crystal	space group	case	method	remark	result
gas-phase dissociative electron attachment e⁻ + hmds → (CH3)3SiN + SiMe3⁻	-	parent molecule: bis(trimethylsilyl)aminyl radical	r2SCAN-D4//ωB97X-D3(BJ)	not checked against measurements	0 K thermochemical limit for the reaction 3.59 eV
dissociation of adsorbed CCCC into 2 adsorbed C2 on the Al/Rh-terminated RhAl(110) surface	-	-	RPBE//rev-vdW-DF2	not checked against measurements	surface reaction energy ΔE, each adsorbate in its own cell -0.43 eV
amorphous Al2O3 with 7.2×10¹⁴ OH/cm²	-	tricarbonyl(2,3-dimethylbutadiene)ruthenium adsorbed, 1.11 nm² surface unit cell	ωB97M-V//r2SCAN+rVV10	not checked against measurements; one patch of a glass that a learned potential made; the slab has a lower form	non-dissociative adsorption energy (negative if bound) -1.01 eV
Si(100)(2×1) with 0.5 ML OH and 0.5 ML H paired on each dimer, with OH confined to one side of the row	-	F atom (in C5H2F6O2; bonded to C; one of 6 alike) of reacted hexafluoroacetylacetone (enol) (inserted into a surface Si-Si bond), surface coverage 0.85 nm⁻²	PBEsol ΔSCF on r2SCAN+rVV10 geometries	its lab check passed, but had no case like this; other products may be lower	binding energy E_b of the fluorine 1s level with respect to the vacuum level of the surface without adsorbates (calibrated to one measured line) 692.18 eV
neutral C atom interacting with a neutral Ir atom in vacuum	-	lowest-lying state found, measured from the free-atom dissociation limit	scalar-relativistic CCSD(T)	not checked against measurements; lacks spin-orbit coupling, which matters here	interaction potential at an internuclear distance of 1.4 Å -4.276 eV
gaseous IrMe(CO)	-	name: carbonyl(methyl)iridium	binary-encounter-Bethe (BEB) theory on Hartree-Fock orbitals with an ωB97M-V threshold	not checked against measurements; Hartree-Fock's electronic state may differ from DFT's	total electron impact ionisation cross-section at 8 eV 0.0201 Å²; total electron impact ionisation cross-section at 10 eV 0.423 Å²; total electron impact ionisation cross-section at 12 eV 1.23 Å²; total electron impact ionisation cross-section at 15 eV 2.67 Å²; total electron impact ionisation cross-section at 20 eV 5.20 Å²; total electron impact ionisation cross-section at 30 eV 8.85 Å²
dissociation of adsorbed SiHOCH(CH3)2 into adsorbed SiOCH(CH3)2 and adsorbed H on the Si-terminated (021) surface of C49-TiSi2 (indexed with a < c < b)	-	-	r2SCAN+rVV10//rev-vdW-DF2	the same calculation in rev-vdW-DF2 missed its lab check; the surface itself rearranges	activation energy from the adsorbed reactant 0.18 eV
Ru	P6_3/mmc, No. 194	freestanding 0.7 nm thick membrane with (10-10) surface orientation, made, 6-layer slab, Ru-terminated on both sides with an as-cut outer interlayer spacing of 0.78 Å, ordered F adlayer on the top surface at 8.7 atoms/nm², transport along [0001] at 300 K	r2SCAN	not checked against measurements; magnetic here, unlike the bulk, perhaps spuriously; functionals differ widely on its moments	conductance per unit width in the ballistic limit 7.86 G₀/nm; ballistic conductance per unit cross-sectional area 0.866 ×10¹⁵ S/m²; per-area ballistic conductance ratio (G/A)/(G/A)_bulk 0.515; σ/σ_bulk (same constant τ) 0.238; majority-spin ballistic conductance fraction G_maj/(G_maj + G_min) 53 %; ballistic conductance relative to the clean film along the same crystal direction 0.764
F-terminated m-HfO2(-111) (18.3 F nm⁻²)	-	ligand transfer F* + B(CH3)3 → CH3* + BF(CH3)2, which hands CH3 to a top Hf atom (originally bonded to 5 F and 3 O), surface unit cell of 1.31 nm²	HSE06-D3(BJ)//r2SCAN+rVV10	not checked against measurements; the starting site has a lower form; the surface is metastable, as it has a lower form	adsorption energy before reaction (negative if bound) -0.45 eV; net reaction energy including product desorption, relative to the separated reactants 0.66 eV; energy of the adsorbed products relative to the separated reactants, before desorption 0.57 eV; energy to desorb the gaseous product 0.09 eV
glassy Ga2O3	-	one H2 molecule, one amorphous cell, at its Ga4O4 ring bottleneck, nearest atom 1.98 Å from the center in the gas-free matrix, minimum penetrant–matrix distance H–O 1.89 Å	rev-vdW-DF2 on r2SCAN+rVV10 geometries	not checked against measurements; a learned potential made the glass; for the intact gas, which may also react with the glass; a lower site may be missing	bottleneck energy of the easiest diffusion path through the glass, relative to the most stable site 1.17 eV
(Ga, Nb)-codoped t-Hf0.5Zr0.5O2 (P42/nmc) with dopants on 12.5% and 12.5% of cation sites, respectively	-	zero stress, one Hf12Zr12Ga4Nb4O64 special quasirandom structure (SQS)	r2SCAN+rVV10	the tetragonal cell is distorted, and is tetragonal only on average	volumetric mass density 7.669 g/cm3; effective phonon frequency of the polar modes 221 cm^-1
bare Cu2O(111)	-	ordered monolayer of the sulfonic acid C10H5F17O3S (R-SO3H → RSO3* + H*, R = 1H,1H,2H,2H-perfluorodecyl, H* on a surface anion), 2.15 molecules per nm², 2 per cell	optB88-vdW on rev-vdW-DF2 geometries	not checked against measurements; a non-stoichiometric surface may be more stable; includes a rearrangement of the surface	grafting energy per molecule from the vapour onto the ungrafted surface (favourable when negative) -3.26 eV
a free-standing (111) film of 3 cation layers cut from polar orthorhombic (Pca21) ZrO2	-	polar axis c, with 4 × (O replaced by 2 F) on each face per 46 Å² cell	r2SCAN+rVV10	the same calculation in HSE06 missed its lab check; it may have no barrier to the lower form; only metastable; the k-mesh can miss a band edge	ionisation potential from the bulk valence band maximum at the positively polarised face 9.27 eV; E_vac − E_VBM(bulk) at the negative polar surface 9.79 eV
neutral Ne atom interacting with a neutral S atom in vacuum	-	lowest electronic state located, positive if the negative end points away from S	scalar-relativistic r2SCAN	-	net electric dipole at a pair distance of 0.1 Å 3.41 D; net electric dipole at a pair distance of 0.125 Å 2.76 D; net electric dipole at a pair distance of 0.15 Å 2.23 D; net electric dipole at a pair distance of 0.2 Å 1.59 D; net electric dipole at a pair distance of 0.25 Å 1.31 D; net electric dipole at a pair distance of 0.3 Å 1.26 D
β-Si3N4(0001) with a mixed termination of 6.0 NH2 nm⁻² and 6.0 NH nm⁻²	-	etch step (*N)2(*NH)TiF + H2O(g) → (*N)2TiF(OH)···*NH2 (H2O adding across the Ti-N back bond (to *NH); Ti in place of the reacting Si atom), 1.50 nm² supercell	r2SCAN+rVV10	-	theoretical E_g of the thin slab before reaction, surface states included 2.92 eV; theoretical thin-slab band gap including surface states at the transition state 2.60 eV; theoretical HOMO–LUMO gap of the thin slab with the reaction products adsorbed, including surface states 2.53 eV
single O adatom on the W(110) surface	-	-	PBEsol	the same calculation in r2SCAN+rVV10 missed its lab check on barriers	hopping barrier along the easiest diffusion direction 0.561 eV